Simulation summary

At the HSE06 on r2SCAN+rVV10 geometries level, a freestanding (110)-oriented HfO2 thin film 8 cation layers thick, cut from the ferroelectric orthorhombic Pca2_1 phase (top and bottom surfaces each with 1 NH replacing oxygen per 36 Å² cell, polar direction c) (remark: not checked against measurements; sensitive to the arrangement of H) shows an unsigned vacuum potential jump ΔV_vac between opposite faces of 0.01 eV and a shift in bulk-based ionization potential from the bare-slab value (averaged over both surfaces) of -0.11 eV.
At the r2SCAN+rVV10 level, an unsupported 6-cation-layer Hf0.5Zr0.5O2 (001) slab cleaved from the monoclinic P21/c phase (Hf and Zr ordered in alternating planes, 2 × (O → NH) per face per 27 Å² surface cell) (remark: not checked against measurements; sensitive to the arrangement of H) shows an unsigned vacuum potential jump ΔV_vac between opposite faces of 0.41 eV and a shift in bulk-based ionization potential from the bare-slab value (averaged over both surfaces) of -1.67 eV.
At the r2SCAN on r2SCAN+rVV10 geometries level, a free-standing (111) film of 5 cation layers cut from monoclinic (P21/c) ZrO2 (with 1 NH3 taken up on each face per 49 Å² cell) (remark: not checked against measurements; sensitive to the arrangement of H) shows an unsigned vacuum potential jump ΔV_vac between opposite faces of 0.00 eV.